Computed values

* ZnAgCu2 (P4/mmm): WC density of states within about 0.2 eV of the Fermi level 0.290 states/eV per atom
* BeK2Rb2As2 (R-3m): PBE0 elastic constant C44 2.50 GPa, Poisson's ratio (Hill average) 0.338, longitudinal speed of sound in a polycrystal 3.007 km/s, transverse speed of sound in a polycrystal 1.488 km/s, elastic Debye temperature 149.4 K
* Al3InN4 (R3m): r2SCAN+D3(BJ) calculated smallest direct gap 1.742 eV
* MoRh2 (P63/mmc): HSE calculated band gap 0.00 eV [experiment: band gap 0 eV (ε, hexagonal, a metal, no gap)]
* ZrTe (P4/nmm), +1.2% biaxial strain in the (001) plane: DFT-LDA energy relative to the unstrained cell 3.969 meV/atom, mean in-plane stress, positive in tension 2.323 GPa
* GaYTe2 (Amm2): LDA (VWN) calculated smallest direct gap 0.291 eV
* Al2In3N2P3 (R3m): PET-OMAD-S (machine-learned potential) formation energy -0.24 eV/atom
* RuCoCaGe2 (I-4m2): HSE12 calculated band gap 0.00 eV
* Al3RuTa2 (R-3m): PET-OMAD-S (machine-learned potential) bulk modulus 177 GPa
* RbLaIn2Br6 (R3): GGA-PBEsol formation energy -1.50 eV/atom
* CaCd3O4 (Pmmm): GGA-PBEsol shear modulus (Hill average) 54.66 GPa, Young's modulus (Hill average) 144.6 GPa, Poisson's ratio (Hill average) 0.323, longitudinal speed of sound in a polycrystal 5.450 km/s, transverse speed of sound in a polycrystal 2.788 km/s
* Ag2InGaBr4I4 (P1): GGA-PBEsol mean electronic relative permittivity 4.165, long-wavelength refractive index (mean over directions) 2.041